Simulation summary

(1 1 0)-oriented cubic TiV₂Ir surface in No. 216, t_film = 8.5 Å; MS-B86bl (remark: doubtful: it includes the strain energy of another functional's geometry); surface energy 2.75 J/m²
(1 0 0)-oriented tetragonal V₇Ru surface in No. 139, t_film = 10.5 Å; HSE12 (remark: doubtful: it includes the strain energy of another functional's geometry); surface energy 2.98 J/m²
(101̄0)-oriented trigonal tristrontium diphosphide surface in No. 164, t_film = 17.6 Å; mBEEF (remark: doubtful: it includes the strain energy of another functional's geometry); surface energy 1.08 J/m²
(0 1 0)-oriented monoclinic IrSbP surface in No. 14, t_film = 12.3 Å; SevenNet-0 (machine-learned potential); surface energy 0.68 J/m²
(101̄1)-oriented hexagonal ZrMn₆Ge₆ surface in No. 191, t_film = 7.7 Å; PBEsol; surface energy 1.85 J/m²
(1 1 0)-oriented cubic TiTaMoRh surface in No. 216, t_film = 4.4 Å; HSE06 (remark: doubtful: it includes the strain energy of another functional's geometry); surface energy 2.67 J/m²
RuAs3 in P-1, (001) surface, 3.9 Å film; PBEsol; surface energy 1.00 J/m²
(1 0 0)-oriented orthorhombic Ba₃Sr₂Ca surface in No. 65, t_film = 9.9 Å; optB88-vdW (remark: doubtful: it includes the strain energy of another functional's geometry); surface energy 0.39 J/m²
(101̄0)-oriented hexagonal MnCuGa surface in No. 189, t_film = 20.1 Å; r2SCAN; surface energy 1.34 J/m²
(112̄0)-oriented rhombohedral WTi₂VC₄ surface in No. 160, t_film = 7.5 Å; r²SCAN+SOC (remark: doubtful: it includes the strain energy of another functional's geometry); surface energy 3.25 J/m²
(112̄0)-oriented rhombohedral BaAgZn₂ surface in No. 160, t_film = 9.0 Å; LDA (remark: doubtful: it includes the strain energy of another functional's geometry); surface energy 0.82 J/m²
(1 0 0)-oriented tetragonal SrMgAgSn₂ surface in No. 119, t_film = 6.9 Å; PET-OMAD-S (machine-learned potential); surface energy 0.76 J/m²